Compound, Symmetry, Case, Method, Result
AcPaC2, "R-3m, No. 166", -, DFT (r2SCAN), shear modulus 45 GPa; Young's modulus 120 GPa
CuNi3Te8, "P-3m1, No. 164", -, r2SCAN+rVV10, shear modulus 28 GPa; Young's modulus 72 GPa
V2Re, "I4/mmm, No. 139", -, BEEF-vdW, volume 13.8 Å³/atom
rhenium diboride (ReB2), "R-3m, No. 166", -, DFT (r2SCAN), formation energy -0.38 eV/atom
Ti6N7, "P3, No. 143", no spin, DFT (r2SCAN), formation energy -1.79 eV/atom
HgZn15Ga2Al2S16Cl12, P-4, -, hybrid DFT (HSE06), computed band gap 2.85 eV
Ti5Ru6Sb3, "R3m, No. 160", -, DFT (r2SCAN), density 8.63 g/cm³; energy above competing phases 17 meV/atom; cohesive energy 5.60 eV/atom; states at Fermi level 0.67 per eV per atom
TiNbTe4, P21/m, -, r2SCAN+D4, volume 27.3 Å³/atom
(111)-oriented Co4PtB3 surface, "I4/mcm, No. 140", -, DFT (r2SCAN), surface energy 1.98 J/m2
Hf7Al3B20, "P-6m2, No. 187", -, DFT (r2SCAN), density 8.86 g/cm³; energy above competing phases 52 meV/atom; cohesive energy 6.69 eV/atom; states at Fermi level 0.14 per eV per atom
LiMnCrO4, P4122, -, r2SCANh, computed least direct gap 3.14 eV; density 4.37 g/cm³; energy above competing phases -39 meV/atom
ZnIn2GeN4, "Pc, No. 7", -, DFT (r2SCAN), computed band gap 0.82 eV